crystal	symmetry	system	method	remark	result
PdKRb2F6	I4/m, no. 87	-	DFT-PBEsol	-	elastic constant C33 77.89 GPa; elastic constant C44 6.50 GPa; Poisson's ratio (Hill average) 0.353; longitudinal speed of sound in a polycrystal 3.592 km/s; transverse speed of sound in a polycrystal 1.712 km/s; elastic Debye temperature 219.6 K
Zn4HgSTe4	I-4, no. 82	-	DFT-r2SCAN	-	hole mass (harmonic mean over directions) 0.243 m_e
MgZn3STe3	Pmm2	-	DFT-PBEsol	-	transverse speed of sound in a polycrystal 2.092 km/s; elastic Debye temperature 233.5 K
SiGe	P3m1, no. 156	-	DFT-PBEsol	-	density 3.937 g/cm³; mean distance to the nearest neighbour 2.386 Å; lattice constant a 3.903 Å; lattice constant c 12.88 Å; mean distance from the Si site to its 4 nearest neighbours 2.392 Å
BaSrCa2Pt	P4/mmm	-	DFT-r2SCAN	-	formation energy -0.46 eV per atom
Cu2YBiO6	R3	-	PBEsol+DMFT	-	largest lasting moment of a d shell in the paramagnet 0.127 μB; largest instantaneous moment of a d shell 0.947 μB; mass enhancement of the quasiparticles 1.331
CaBaF4	Cmc21, no. 36	-	vdW-DF-C09	doubtful: it includes the strain energy of another functional's geometry	formation energy -4.10 eV per atom
RuHf3CN3	Pm-3m, no. 221	-	DFT-HSE06	-	lowest optical phonon at the zone centre (negative if imaginary) -56.45 cm⁻¹
rock salt MgO	-	uniaxial strain ∥ [110]: -0.8%	rigid-ion Morse (force field)	-	energy relative to the unstrained cell 0.495 meV/atom; uniaxial stress, positive in tension -2.092 GPa
LaCsTe2	R3m, no. 160	uniaxial strain ∥ [11-20]: -2.4%	SCAN	-	computed smallest direct gap 2.322 eV
Ba4N3F	Pm-3m, no. 221	-	DFT (LDA)	-	computed band gap 0.00 eV
Au2AgNiIn2	C2	+3% biaxial strain in the (010) plane, other dimensions held	r²SCAN+SOC	-	density of states within about 0.2 eV of the Fermi level 0.425 states/eV per atom
Al2Cu2ScCa	P-3m1, no. 164	-	SevenNet-0 (machine-learned potential)	-	shear modulus (Hill average) 24.63 GPa; Young's modulus (Hill average) 65.05 GPa; elastic constant C11 122.3 GPa; elastic constant C12 65.17 GPa; elastic constant C13 33.38 GPa; elastic constant C33 70.79 GPa
COSe	R3m, no. 160	-	HSE06+D3	-	lowest optical phonon at the zone centre (negative if imaginary) 73.22 cm⁻¹
PNO2F6	C2/m, no. 12	under 1 GPa	r²SCAN+D3(BJ)	-	volume 11.1 Å³ per atom
Ge6MoWCo4	I4/mmm, no. 139	-	DFT-r2SCAN	-	density 10.14 g/cm³; mean distance to the nearest neighbour 2.543 Å; lattice constant a 4.245 Å; lattice constant c 17.29 Å; mean distance from the Ge site to its first shell of neighbours 2.525 Å